Compound  Case  Theory  Force on OH at 62.1 fs (positive back toward the surface) [eV/Å]
hydroxylated m-ZrO₂ (001) with bridging OH at 7.5 per nm²  recoil ejection of OH from the surface, OH launched as a whole with 7.275 eV along the outward normal, its O having 2 bonds to surface Zr and lying 0.48 Å below the outermost atom, 1.07 nm² surface cell, T = 0 K, single trajectory  r2SCAN molecular dynamics  0.42